Crystal	Symmetry	System	Method	Remark	Result
dissociative ionization of gas-phase IrBr$_4$ by electron impact to give IrBr$_3$⁺ + Br + 2e⁻	-	-	ωB97M-V//ωB97X-D3(BJ)	not checked against measurements; a ground state's spin is unsure	thermodynamic threshold (T = 0 K) 10.95 eV
bare Co(0001)	-	surface Co atom (bonded to 9 Co, and to Mo of the adsorbate; 0.2 Å below the adsorbate-free surface's top heavy atom) beside the adsorbed product of the step MoF6 → MoF5* + F*, coverage 1.19 per nm²	r²SCAN+rVV10	the product may have lower forms	min. Co-Co bond distance 2.26 Å; longest Co-Co bond distance 2.53 Å; length of the Co-Mo bond to the adsorbed species 2.39 Å
SiC	P6$_3$mc, no. 186	S_C at the C core of the basal-plane 90° Shockley partial dislocation, 4H polytype, Burgers vector 1/3⟨1-100⟩, line along ⟨11-20⟩, glide plane (0001), core structure: glide set, with the double-period reconstruction, one defect per 12.3 Å of line	dielectric-dependent r²SCAN hybrid on r²SCAN geometries	the same calculation in r2SCAN missed its lab check in Si; the clean core has a lower form, which was corrected for	segregation energy from the bulk (charge state +2) to the dislocation core (charge state +1), Fermi level at mid-gap, sign chosen so that positive means attraction 1.60 eV
bare Ru(0001)	-	P atom (bonded to 3 H, and to Ru of the surface) of intact adsorbed PH3, coverage 0.99 per nm²	RPBE ΔSCF on r²SCAN+rVV10 geometries	not checked against measurements; at best metastable, as a reacted form is lower	P 2p3/2 binding energy shift relative to P bonded to 3 H in gas-phase PH$_3$, with the work function of the adsorbate-free surface added -1.54 eV
the gas-phase reaction Ir(hfac)(chd) → Ir(chd) + hfac	-	chd: 1,3-cyclohexadiene, hfac: hexafluoroacetylacetonato	a collision-limit estimate on PBE0-D3(BJ)	not checked against measurements	upper-bound log10 k(p→∞) at 200 °C, with k in s⁻¹ -36.5; upper-bound log10 k(p→∞) at 300 °C, with k in s⁻¹ -26.3; upper-bound log10 k(p→∞) at 400 °C, with k in s⁻¹ -19.1
polar orthorhombic (Pca21) Hf0.5Zr0.5O2 with Ge on 6.25% of the cation sites	-	clamped to the polar phase's (001) plane at +1% biaxial strain, in its own lowest orientation, one quasi-random Hf15Zr15Ge2O64 cell	r²SCAN+rVV10	-	mean Bader charge on Ge atoms 2.52 e; mean Bader charge on Hf atoms 2.73 e; mean Bader charge on Zr atoms 2.69 e; mean Bader charge on O atoms -1.35 e
silver interstitial in amorphous hydrogenated silicon, 10 at.% hydrogen	-	charge state -1, E$_F$ at midgap, averaged over the lowest-energy site of each cell	HSE06 on r²SCAN geometries	not checked against measurements; a learned potential made the glass	solution energy with a gas-phase Ag atom as reference -1.97 eV
wurtzite AlN with B on 16.7% of the cation sites	-	(0001) film at -3% biaxial strain, one quasi-random Al40B8N48 cell, uniform polarization reversal through the layered hexagonal structure	DFT (r2SCAN)	not checked against measurements	switching barrier E$_b$ 463.2 meV per formula unit; E$_{reversed}$ − E$_{initial}$ (dopants fixed in place) 2.4 meV per formula unit